Calculated properties

delafossite CuAlO2 (R-3m) (+1% uniaxial strain along [0001]) was studied in PBEsol, where its theoretical minimum direct energy gap equals 2.548 eV.